Calculations on germanium-doped InAlP₂ (P-4m2) with [Ge_Al] = 1.4×10²¹ cm⁻³ (12.5% of that sublattice) (ordered alloy, periodically repeated neutral dopants, lattice constants fixed at the undoped r2SCAN values, no SOC) with LAK on r²SCAN geometries (remark: not checked against measurements) yield a theoretical mean energy of the majority-spin Ge s level in the gap above the valence band edge of 1.77 eV, a theoretical minimum energy of the majority-spin Ge s impurity band in the band gap, measured from the valence-band edge of 1.54 eV, a theoretical maximum energy of the majority-spin Ge s-derived gap states above the VBM of 1.88 eV, an occupancy of the majority-spin Ge s-like gap state of 99 % and a share on Ge of the majority-spin Ge s level in the gap of 29 %.